| compound | case | method | result |
|---|---|---|---|
| ferroelectric orthorhombic HfO2 | nitrogen–nitrogen complex (N_{O}–N_{O}), charge +4, at a 4-fold site of O, C1 symmetry | r²SCAN | nitrogen–nitrogen bond distance in the defect centre 1.121 angstrom; total spin magnetic moment 0 Bohr magnetons |
| hexagonal GaN | nitrogen–nitrogen complex (N_{i}–N_{i}), charge 0, C1 symmetry | RPBE at r2SCAN's lattice | smallest bond length r(N–N) in the defect center 1.247 angstrom |